bare Cu(111), H2O adsorbed on a full inhibitor layer of butylphosphonic acid (bound by BuPO3H2 → PC4H10O3* + ½ H2; 5.4 per nm²), 1.48 nm² cell; RPBE//r2SCAN+rVV10 (remark: r2SCAN+rVV10 missed its lab check on layers' densities and losses; includes a rearrangement of the surface); adsorption energy of the intact molecule, negative when bound: 1.01 eV
Ga in place of one Nb atom 4.1 Å below the Si-terminated NbSi2(10-12) surface; RPBE on rescaled rev-vdW-DF2 geometries (remark: the same calculation in rev-vdW-DF2 missed its lab check on pure metals); energy change on replacing one niobium atom with gallium drawn from gaseous GaH3 less 3/2 H2, the removed atom going to solid niobium: 2.64 eV
the gas-phase dissociative ionization e⁻ + B(tBu)Cl2 → B(tBu)Cl + Cl⁺ + 2 e⁻; PBE0-D3(BJ)//ωB97X-D3(BJ) (remark: not checked against measurements); thermochemical threshold at 0 K: 18.12 eV
5-layer stack of BN in Ab Bc Ab Ba Ac stacking, site order: bottom to top, uppercase = anion; r2SCAN+rVV10 (remark: not checked against measurements); CB edge position (M point) vs. top vacuum level: -1.074 eV; fraction of the CBM probability density in layer 1 from the bottom: 4 %; fraction of the CBM probability density in layer 2 from the bottom: 30 %; fraction of the CBM probability density in layer 3 from the bottom: 34 %; fraction of the CBM probability density in layer 4 from the bottom: 24 %; fraction of the CBM probability density in layer 5 from the bottom: 8 %
single gas-phase pair of neutral Ar and Se atoms, lowest-energy state found, classical scattering from the repulsive branch, Ar incident on Se at rest, as a function of laboratory energy; scalar-relativistic r2SCAN (remark: not checked against measurements); nuclear stopping cross-section εn at an incident energy of 151 eV: 263 eV Å²; nuclear stopping cross-section εn at an incident energy of 452 eV: 464 eV Å²; nuclear stopping cross-section εn at an incident energy of 1506 eV: 748 eV Å²; nuclear stopping cross-section εn at an incident energy of 4518 eV: 1090 eV Å²
low-density amorphous InGaZnO4 (4.75 g/cm³), O atom (bonded to 2 In and 2 Zn at 2.10 to 2.37 Å), quenched structure 2, no defects; HSE06 on r2SCAN geometries (remark: such values missed their lab check; a learned potential made the glass); C_Q (e²qQ/h) of ¹⁷O: -2.15 MHz
one Mn atom on a freestanding ML h-BN membrane with a tetra-vacancy (N site and its three nearest-neighbour sites empty); rev-vdW-DF2 on r2SCAN+rVV10 geometries (remark: the same calculation in r2SCAN+rVV10 missed its lab check); binding energy at the most stable site, relative to the free atom (positive = bound): 6.93 eV; relative energy of the deepest site (zero: adatom on pristine sheet): -6.77 eV
layered hexagonal (held flat) Al0.75Sc0.25N with Mg on 4.17% of the cation sites and O on 4.17% of the anion sites, stress-free, one quasi-random Al34Sc12Mg2N46O2 cell; DFT-PBEsol (remark: not checked against measurements); lattice constant a: 3.405 Å; c: 4.259 Å